First-principles data

formula & system & theory & remark & result \\
\hline
SiHMe3 adsorbed on Si(100)-(2×1), with one NH2 and one H on each dimer, and every NH2 on the same side of the row & coverage 0.85 per nm², intact & r²SCAN+rVV10 & not checked against measurements & adsorption energy (negative if bound) -0.38 eV \\
the gas-phase reaction Ir(EtCp)(chd) → Ir(chd) + EtCp & chd: 1,3-cyclohexadiene & PBE0-D3(BJ) & - & shortest Ir-C distance to the leaving ligand in the reactant 2.177 Å; longest Ir-C distance to the leaving ligand in the reactant 2.247 Å; total Wiberg-Mayer bond order to the leaving ligand 1.39; Bader charge on the leaving ligand in the reactant -0.23 e; electronic dissociation energy to unrelaxed fragments 580 kJ/mol \\
gas-phase dissociative ionization e⁻ + TeCl(OMe) → TeCl + OCH3⁺ (rearranged) + 2 e⁻ & - & B2GP-PLYP-D3(BJ)//ωB97X-D3(BJ) & not checked against measurements & thermochemical threshold energy at 0 K 9.40 eV \\
oxygen vacancy in amorphous indium–gallium–zinc oxide (In:Ga:Zn atomic ratio 1:3:6) & 154-atom supercell, sample 2 & r2SCAN meta-GGA & a learned potential made the glass; not checked against measurements & mean energy over all O sites, relative to the most stable form found (charge +2, each only locally relaxed) 1.70 eV; standard deviation of the energy over all O sites (charge +2, each only locally relaxed) 0.69 eV \\
dissociative attachment process e + CHClI → I + CHCl⁻ in the gas phase & - & CCSD(T)//ωB97X-D3(BJ) & not checked against measurements & thermochemical threshold energy at 0 K 1.08 eV \\
bilayer of α-In2Se3-type Ga2S3 (fourfold side down) in AbBcA CbBaC stacking & stacking sequence read from the bottom up, capital letters denote anions & r²SCAN+rVV10 & not checked against measurements & energy relative to AbBcA BaAcB stacking 2.12 meV per unit cell; electrostatic potential step (vacuum above minus below) -3162.5 mV; electron transfer from the lower layer to the upper -0.65 ×10¹² cm⁻² \\
gas-phase electron-impact dissociative ionization YCl$_2$(SH) + e⁻ → Cl⁺ + YCl(SH) + 2e⁻ & - & CCSD(T)//ωB97X-D3(BJ) & not checked against measurements & thermochemical threshold energy at 0 K 18.26 eV \\
amorphous InGaZnO4 & O atom (of a hydroxyl; neighbours Zn at 1.97 Å (which has 4 O), Zn at 2.05 Å (5 O); H at 0.965 Å; 0.96 Å from the defect) at interstitial H (charge -1; as a hydroxyl; nearest metals Zn at 2.3 Å, Zn at 2.5 Å, Ga at 2.6 Å, Zn at 2.6 Å and Ga at 2.7 Å) & LAK on r²SCAN geometries & such values missed their lab check; a learned potential made the glass; metals trap two of the electrons, and in HSE06 such forms are almost never as stable as charge +1 & quadrupole coupling C_Q of ¹⁷O -7.25 MHz; field-gradient asymmetry η 0.73 \\
pair of neutral K and Ta atoms in vacuum & lowest electronic state found, relative to the separated-atom limit & scalar-relativistic ωB97M-V & not checked against measurements & interaction energy (0.3 Å apart) 7988.0 eV; interaction energy (0.35 Å apart) 5330.8 eV; interaction energy (0.4 Å apart) 3670.4 eV; interaction energy (0.45 Å apart) 2570.6 eV; interaction energy (0.5 Å apart) 1839.3 eV; interaction energy (0.6 Å apart) 1012.4 eV \\
freestanding (01-12)-oriented α-Al$_2$O$_3$ (corundum structure, R-3c) film 8 cation layers thick & hkl in the 4.8 × 4.8 × 13.0 Å cell setting, 1 HCl/24 Å² adsorbed on each face & r²SCAN+rVV10 & not checked against measurements & effective coordination number in cation layer 1 (counted from the surface, mean of both faces) 5.1; effective coordination number in cation layer 2 (counted from the surface, mean of both faces) 5.8; effective coordination number in cation layer 3 (counted from the surface, mean of both faces) 5.8; effective coordination number in cation layer 4 (counted from the surface, mean of both faces) 5.8 \\
Cu$_2$O(100) surface bearing 5.6 bridging OH groups per nm², representing the native oxide of copper & reaction SiMe3(NMe2) → SiMe3* + NMe2* (with further changes of bonds; SiMe3(NMe2) = (dimethylamino)trimethylsilane), A = 1.43 nm², P = 10 Pa & transition-state theory on HSE06-D3(BJ)//r²SCAN+rVV10 & r2SCAN+rVV10 missed its lab check on sticking probabilities; with estimated vibrations & log10 of the rate constant of the reaction from the adsorbed state in s⁻¹ (250 °C) -3.9 \\
O-deficient, Ba-doped monoclinic HfO$_2$ (P21/c), 3.12% of cation sites holding Ba and 1.56% of O sites empty for charge neutrality & Hf$_{31}$BaO$_{63}$ SQS supercell, one configuration, matched to the polar phase's (001) plane at -1% biaxial strain, own lowest-energy orientation & r2SCAN meta-GGA & not checked against measurements & shortest edge of the pseudocubic cell 4.983 Å; middle edge of the pseudocubic cell 5.216 Å; longest edge of the pseudocubic cell 5.327 Å \\